[PBEsol ΔSCF on r²SCAN+rVV10 geometries] Si3N4(0001) (β phase, NH2: 6.0 nm⁻², NH: 6.0 nm⁻²), Hf atom (in a molecule with no bond to the surface; bonded to 4 O) of intact adsorbed Hf(OtBu)4, 0.67 nm⁻² coverage (remark: not checked against measurements; less sure for a transition metal in a compound): core-level Hf 4f7/2 binding-energy shift (relative to Hf bonded to 4 O in gaseous Hf(OtBu)4) = -0.38 eV
[r²SCAN ΔSCF on r²SCAN+rVV10 geometries] hydroxylated monoclinic HfO2(-111), with 2.3 terminal OH, 2.3 bridging OH and 2.3 H2O per nm², surface Hf atom (bonded to 6 O, and to Cl of the adsorbate; 1.9 Å below the adsorbate-free surface's top heavy atom; one of 2 alike) beside reacted SiCl4 (split into Cl3Si (on Hf and O) and Cl (with no bond to the surface)), coverage 0.76 per nm² (remark: its lab check passed, but had no case like this; other products may be lower; less sure for a transition metal in a compound): Hf 4f7/2 CLS relative to the substrate component = 0.26 eV, initial-state contribution to the Hf 4f7/2 core-level shift relative to the substrate peak = 0.18 eV, screening component of the substrate-referenced hafnium 4f7/2 binding-energy shift = 0.08 eV
[RPBE ΔSCF on r²SCAN+rVV10 geometries] pristine Ru(0001), Hf atom (bonded to 4 O, and to Ru of the surface) of intact adsorbed Hf(OiPr)4, 0.63 nm⁻² coverage (remark: not checked against measurements; less sure for a transition metal in a compound): core-level Hf 4f7/2 binding-energy shift (relative to Hf bonded to 4 O in gaseous Hf(OiPr)4, after adding the adsorbate-free surface's work function) = -1.03 eV
[PBEsol ΔSCF on r²SCAN+rVV10 geometries] clean (100) facet of the cubic polymorph of TaN (distorted structure), Hf atom (bonded to 4 N, and to N of the surface) of intact adsorbed Hf(NMe2)4, 0.65 nm⁻² coverage (remark: not checked against measurements; the thin slab distorts; the surface is metastable, as it has a lower form; the slab is probably too thin, so it may be 0.4 eV off; less sure for a transition metal in a compound): ΔBE Hf 4f7/2 + φ (ref. Hf bonded to 4 N in gaseous Hf(NMe2)4, φ of the adsorbate-free surface) = -0.80 eV